First-principles data

At the r2SCAN+D4 level, Zr3Te2 (I4/mmm, No. 139) shows an energy of formation of -0.85 eV per atom.

According to r²SCAN, Hf4Ni4Ga2SbAs (I-4, No. 82) has an energy of formation of -0.75 eV per atom.